Computed values

We ran PBEsol+D3 on Al2Ga4P3As3 (P1) (remark: doubtful: it includes the strain energy of another functional's geometry) and found that its energy of mixing from Al2PAs and Ga2PAs in the R3m structure is 2.767 meV/atom.